First-principles data

Calculations on Na2LiAsSe4 [I-4] with r²SCAN yield an enthalpy of formation of -0.8 eV per atom.
With HSE12s, we obtain for Mg2Hf4CN [P-3m1] a computed electronic band gap of 0.0 eV.
With HISS, we obtain for CoCu2Ag2 [P3m1] (at 16 GPa) a DOS within ~0.2 eV of E_F of 0.224 states/eV per atom, a near-E_F spin polarization of -0.01 % and a max. atomic spin moment m_s of 1.968 μB.
Calculations on HfSnS4 [P-3m1] (+1.5% biaxial strain in the (0001) plane, other dimensions held) with r2SCAN+D3(BJ) yield an average nearest-neighbor distance ⟨d_NN⟩ of 2.565 Å, a minimum distance from Sn to its nearest neighbors of 2.579 Å and a maximum first-shell bond length around tin of 2.579 Å.